crystal; space group; system; functional; result
OZn (10-10); -; 5.7 Å slab; PBE; "mean NN distance 1.900 Å; distance between the top and bottom atomic planes of the slab 3.848 Å; shortest interatomic contact 1.878 Å"
A7 Sb (11-20); -; 4.3 Å slab; PBEsol; "mean NN distance 2.874 Å; distance between the top and bottom atomic planes of the slab 1.826 Å; shortest interatomic contact 2.874 Å"
ordered Zr₀.₅Ti₀.₅N (100); C2/m, no. 12; 13.3 Å slab; PBE; "mean NN distance 2.140 Å; distance between the top and bottom atomic planes of the slab 11.25 Å; shortest interatomic contact 1.983 Å"
corundum-type O₃Ti₂ (0001); -; 7.0 Å slab; PBE; "mean NN distance 1.926 Å; distance between the top and bottom atomic planes of the slab 5.624 Å; shortest interatomic contact 1.830 Å"
Co; Fm-3m; (111) surface, 14.0 Å film; PBEsol; "mean NN distance 2.430 Å; distance between the top and bottom atomic planes of the slab 11.98 Å; shortest interatomic contact 2.412 Å"
InSbSeTe₂; R3m, no. 160; nanosheet, 2-layer stack; PBE+D3(BJ); "mean NN distance 2.931 Å; out-of-plane distance between the outermost atoms 16.44 Å; mean spacing of neighbouring layers 9.649 Å"
GeNiPdSi (010); Pmn2₁, no. 31; 11.1 Å slab; LDA; "mean NN distance 2.336 Å; distance between the top and bottom atomic planes of the slab 10.23 Å; shortest interatomic contact 2.249 Å"
NbP2; C2/m; (100) surface, 7.7 Å film; PBEsol; "mean NN distance 2.382 Å; distance between the top and bottom atomic planes of the slab 6.176 Å; shortest interatomic contact 2.177 Å"
Ga₆S₂SeTe₃; -; nanosheet; r²SCAN; "mean NN distance 2.478 Å; out-of-plane distance between the outermost atoms 4.879 Å; a 6.717 Å; mean interatomic distance between selenium and its 3 nearest neighbouring atoms 2.534 Å; mean interatomic distance between sulfur and its 3 nearest neighbouring atoms 2.409 Å"
P₂SiZn (11-20); R3m, no. 160; 3.8 Å slab; PBEsol; "mean NN distance 2.196 Å; distance between the top and bottom atomic planes of the slab 2.714 Å; shortest interatomic contact 2.157 Å"
GeSiTi; -; film, in (010) orientation,, about 9 Å thick, orientation given in the ordered crystal's axes, with palladium in place of the outermost germanium; PBEsol; "mean NN distance 2.537 Å; out-of-plane distance between the outermost atoms 6.741 Å; distance from a substituted site to the nearest host atom in the film 2.621 Å"
ordered PdGe₀.₅Si₀.₅ (100); Pmn2₁, no. 31; 8.7 Å slab; PBE; "mean NN distance 2.450 Å; distance between the top and bottom atomic planes of the slab 6.992 Å; shortest interatomic contact 2.375 Å"
BRe₂ (101); I4/mcm, no. 140; 5.2 Å slab; LDA; "mean NN distance 2.228 Å; distance between the top and bottom atomic planes of the slab 3.634 Å; shortest interatomic contact 2.188 Å"
ordered PbS₀.₂Se₀.₄Te₀.₄ (11-20); R3m, no. 160; 8.8 Å slab; PBEsol; "mean NN distance 2.859 Å; distance between the top and bottom atomic planes of the slab 6.999 Å; shortest interatomic contact 2.736 Å"
ordered ZnS₀.₇₅Te₀.₂₅ (11-20); P3m1, no. 156; 5.9 Å slab; PBEsol; "mean NN distance 2.309 Å; distance between the top and bottom atomic planes of the slab 4.745 Å; shortest interatomic contact 2.241 Å"
LaYS3; P3m1; (11-20) surface, 6.7 Å film; PBEsol; "mean NN distance 2.647 Å; distance between the top and bottom atomic planes of the slab 5.390 Å; shortest interatomic contact 2.499 Å"
ordered Ag₂Se₀.₅Te₀.₅ (010); Pc, no. 7; 4.3 Å slab; r²SCAN; "mean NN distance 2.552 Å; distance between the top and bottom atomic planes of the slab 5.468 Å; shortest interatomic contact 2.464 Å"
CuPt-ordered GaAs₀.₅Sb₀.₅ (11-20); -; 8.3 Å slab; PBEsol; "mean NN distance 2.493 Å; distance between the top and bottom atomic planes of the slab 7.196 Å; shortest interatomic contact 2.436 Å"
NiSi; -; (010) film, about 8 Å thick, with Co for the outermost Ni; PBEsol; "mean NN distance 2.285 Å; out-of-plane distance between the outermost atoms 6.385 Å; distance from a substituted site to the nearest host atom in the film 2.229 Å"
ordered In₀.₈Al₀.₂Sb (010); Cm, no. 8; 4.6 Å slab; r²SCAN; "mean NN distance 2.730 Å; distance between the top and bottom atomic planes of the slab 3.108 Å; shortest interatomic contact 2.619 Å"
Ag₃Sb (100); Pmmn, no. 59; 12.0 Å slab; PBEsol; "mean NN distance 2.907 Å; distance between the top and bottom atomic planes of the slab 9.802 Å; shortest interatomic contact 2.874 Å"
CHf; -; film, in (001) orientation,, thickness ≈ 12 Å, V substituted for the outermost Hf; PBEsol; "mean NN distance 2.099 Å; out-of-plane distance between the outermost atoms 8.890 Å; distance from a substituted site to the nearest host atom in the film 1.907 Å"
As₂CoNi (001); Pnnm, no. 58; 12.7 Å slab; PBE; "mean NN distance 2.354 Å; distance between the top and bottom atomic planes of the slab 11.12 Å; shortest interatomic contact 2.247 Å"
CIY; C2/m, no. 12; nanosheet, 2-layer stack; r2SCAN+D3(BJ); "mean NN distance 2.250 Å; out-of-plane distance between the outermost atoms 17.43 Å; mean spacing of neighbouring layers 10.47 Å"